We ran WC on PtAu in P4/mmm (remark: doubtful: it includes the strain energy of another functional's geometry) and found that its energy of mixing from Pt and Au in the Fm-3m structure is 81.31 meV/atom.